GGA-PBEsol gives Al2 N3 Sc1 [P-6m2] (+0.75% strain applied along the [1-100] axis) a computed band gap Eg of 2.31 eV.
GGA-PBEsol gives Cd1 Pd2 Pt1 [Cmmm] a computed band gap Eg of 0.00 eV.
rVV10 predicts that CaMgK2I6 [Pm] (on the lattice of CaMgTl2I6) has a computed band gap Eg of 2.68 eV.
HISS gives H1 N2 Sr2 [C2/c] a computed band gap Eg of 0.00 eV.